Simulation summary

## rhombohedral In₅NP₂As₂ [#160]
PET-OMAD-S (machine-learned potential) results
frequency of the lowest Γ-point optical mode (negative values denote imaginary frequencies): 30.83 cm⁻¹

## Lu2GeSe [R-3m]
DFT-HSE06 results
average DOS within approximately ±0.2 eV of the Fermi level: 0.109 states/eV per atom
VRH shear modulus G: 49.87 GPa
modulus of elasticity (Hill average): 120.9 GPa
single-crystal elastic constant C11: 132.6 GPa
single-crystal elastic constant C12: 37.04 GPa
single-crystal elastic constant C13: 40.99 GPa

## Mg2Hg3ZnS6 [P3m1]
DFT-HSE06 results
lattice constant a: 4.075 Å
lattice constant c: 19.93 Å
mass density: 5.262 g/cc
average nearest-neighbour interatomic distance: 2.467 Å
distance from mercury to the closest atom in its first coordination shell: 2.539 Å
largest Hg–ligand distance in the first coordination shell: 2.555 Å

## Cs3K2AgSb2 [R-3m], -3.6% biaxial strain in the (10-10) plane, other dimensions held
AM05 results
conduction-band effective mass: 0.18 m_0

## rhombohedral PbCdSTe [#160], (0001) plane strained biaxially by -3%
DFT-HSE06 results
lattice constant a: 4.124 Å
lattice constant c: 42.76 Å
mass density: 7.582 g/cc
average nearest-neighbour interatomic distance: 2.908 Å
distance from cadmium to the closest atom in its first coordination shell: 2.753 Å
largest Cd–ligand distance in the first coordination shell: 3.029 Å

## monoclinic PdCrSe₄ [#10]
rev-vdW-DF2 results
volume: 20 Å³/atom

## tetragonal V₅Ga₄ [#139], (001) plane strained biaxially by +0.75%
DFT-r2SCAN results
average DOS within approximately ±0.2 eV of the Fermi level: 0.482 states/eV per atom
ΔE vs. the undeformed cell: 0.899 meV per atom
average in-plane stress (σxx + σyy)/2 (tensile > 0): 1.314 GPa

## orthorhombic Li₂CdGeSe₂Te₂ [#42]
PET-OMAD-S (machine-learned potential) results
volume: 27 Å³/atom